Calculated properties

acid hydrolysis of the Ge–O bond in Ge(OH)F₂-OSiH₃ (a cluster model of SiGe oxide) with aqueous H₃O⁺, 3 additional explicit H₂O, etchant at 1 mol L⁻¹, associative reaction path | ωB97M-V/SMD//B3LYP-D4 (remark: this method missed its lab check; probably too high, as the hydronium must stay beside the bond) | Gibbs energy of the reactant complex relative to the separated reactants (25 °C) 34.1 kJ/mol | Gibbs energy of the first transition state relative to the separated reactants (Ge-O forms, 25 °C) 49.6 kJ/mol | Gibbs energy of the first intermediate relative to the separated reactants (adduct, 25 °C) 18.3 kJ/mol | Gibbs energy of the second transition state relative to the separated reactants (2 H transfers, 25 °C) 41.0 kJ/mol | Gibbs energy of the second intermediate relative to the separated reactants (adduct, 25 °C) 30.6 kJ/mol | Gibbs energy of the third transition state relative to the separated reactants (H transfer, 25 °C) 34.7 kJ/mol
metathesis reaction RuOF₄ + SiH₂Cl₂ → RuOClF₃ + SiH₂ClF in the gas phase | PBE0-D3(BJ)//ωB97X-D3(BJ) (remark: not checked against measurements; DFT didn't confirm the whole path; a lower saddle may exist) | transition-state enthalpy at 298 K (relative to the separated reactants, singlet path, step 2 of 2) 27.4 kJ/mol